Calculations on the isolated neutral Cl–Co diatomic system (lowest electronic state found, classical scattering by the repulsive part of the potential, by centre-of-mass energy) with scalar-relativistic PBE0 (remark: not checked against measurements) yield a momentum-transfer cross section at 100 eV of 2.93 Å², a momentum-transfer cross section at 300 eV of 1.77 Å², a momentum-transfer cross section at 1000 eV of 0.933 Å² and a momentum-transfer cross section at 3000 eV of 0.441 Å². Calculations on a gallium vacancy paired with arsenic on the gallium site in GaAs (charge -1, atom: As with 3 Ga at 2.40 to 2.42 Å, 2.2 Å from the defect) with HSE06 ΔSCF on r2SCAN geometries (remark: such values missed their lab check; one k-point can split like atoms by about 0.3 eV) yield a change in arsenic 3d binding energy from its perfect-crystal value of -0.94 eV. Calculations on gaseous RuCl2⁺ (quartet, cation of: ruthenium dichloride) with B2GP-PLYP-D3(BJ)//ωB97X-D3(BJ) yield a sextet–quartet electronic energy gap, E(sextet) − E(quartet) of 0.09 eV. With rev-vdW-DF2, we obtain for Co(CH$_2$CHCH$_2$)(CO)$_3$(ads) on CoSi(100) with Co/Si termination (remark: this method missed its lab check; some starts fell apart, so it may be short-lived) a chemisorption or physisorption energy (negative if bound) of -2.01 eV and a formation energy relative to Co(s), CH$_4$(g), H$_2$O(g) and H$_2$(g) of 7.04 eV. Calculations on a free-standing (111) film of 8 cation layers cut from polar orthorhombic (Pca21) HfO2 (polar axis c, with 4 × (O replaced by 2 F) on each face per 45 Å² cell) with r2SCAN+rVV10 (remark: not checked against measurements) yield an average cation Bader charge in cation layer 1 (counted from the positive polar surface) of 2.72 e, an average cation Bader charge in cation layer 2 (counted from the positive polar surface) of 2.67 e, an average cation Bader charge in cation layer 3 (counted from the positive polar surface) of 2.66 e, an average cation Bader charge in cation layer 4 (counted from the positive polar surface) of 2.66 e, an average cation Bader charge in cation layer 5 (counted from the positive polar surface) of 2.66 e and an average cation Bader charge in cation layer 6 (counted from the positive polar surface) of 2.66 e. With ωB97X-D3(BJ), we obtain for gaseous Pt(PF3)2⁺ (doublet, cation of: bis(trifluorophosphine)platinum) a Hirshfeld charge on Pt of 0.32 e, a Hirshfeld charge on each trifluorophosphine ligand of 0.34 e, a Hirshfeld atomic spin population of platinum of 0.92 and a Hirshfeld spin population on each trifluorophosphine ligand of 0.04. With r2SCAN+rVV10, we obtain for the reaction 1/2 Cl2(g) → Cl(surface) on initially bare Ge(100), with buckled dimers (p(2×2)), after adsorbing 4.7 Cl per nm² (1.28 nm² cell) (remark: this method missed its lab check on metals) an average reaction energy from zero to this coverage of -2.25 eV and a mean differential reaction energy over the coverage step from 3.1 per nm² to this coverage of -2.22 eV. Calculations on an O atom (bonded to 1 Ga and 2 Zn at 1.84 to 1.91 Å) in non-crystalline InGaZnO$_4$ formed by cooling at 3 kelvin per picosecond (defect-free, quenched sample 4) with r2SCAN with semicore states (remark: such values missed their lab check; a learned potential made the glass) yield a ¹⁷O quadrupolar coupling constant C_Q of 5.82 MHz. Calculations on the reaction CF3COOH → C2HO2F3(CH3)* (in which the surface's Si-C bond parts, with what it took from the surface in brackets) on amorphous SiO$_2$ with a methylated surface, used as a model of SiOCH, having 2.8 Si-CH$_3$ and 1.4 OH per square nanometer (1.45 nm² cell, gas at 10 Pa) with transition-state theory on rev-vdW-DF2//r2SCAN+rVV10 (remark: this method missed its lab check on sticking probabilities; one patch of a glass that a learned potential made; the slab may have a lower form; with estimated vibrations) yield a log10 of the forward rate constant from the adsorbed state (s⁻¹) at 250 °C of -13.9. With r2SCAN+rVV10, we obtain for an N atom (in C9H24HfN3; bonded to 2 C and Hf; one of 2 alike) of the adsorbed product of the step Hf(NEtMe)4 → Hf(NEtMe)3* + NEtMe* on Si(100)-p(2×2) (clean, buckled dimers) (coverage 0.85 per nm²) (remark: the product may have lower forms) a minimum bond distance r$_{min}$(N–C) of 1.45 Å, a longest N-C bond distance of 1.46 Å, a N-Hf bond distance of 2.00 Å and a height relative to the topmost heavy atom of the surface before adsorption of 2.9 Å. With PBEsol, we obtain for the interstitially O-doped (101) twin boundary of C54-TiSi$_2$ (1.24 solute atoms per nm², with a the shortest axis and c the longest) (remark: not checked against measurements) a segregation energy at the most favourable site relative to the corresponding bulk TiSi$_2$ site, negative if bound of -0.37 eV. With scalar-relativistic Hartree-Fock, we obtain for the isolated neutral C–Bi diatomic system (lowest electronic state found, classical scattering by the repulsive part of the potential, by centre-of-mass energy) (remark: not checked against measurements) a momentum-transfer cross section at 100 eV of 3.21 Å², a momentum-transfer cross section at 300 eV of 1.84 Å², a momentum-transfer cross section at 1000 eV of 0.903 Å² and a momentum-transfer cross section at 3000 eV of 0.416 Å².